Crystal, Space group, Functional, Result
W2PSe4Cl3, R3, r²SCAN+rVV10 with independent particles and HSE06's gap, electronic permittivity by independent particles 7.37; spread of the onset of absorption between polarisations 1.05 eV; limiting solar efficiency of a film 500 nm thick 21.9 %; absorption coefficient at 589 nm 8.67 per μm
Tl3(HPO3)(OH), R3, r²SCAN+rVV10, magnetic moment 0.00 μB/atom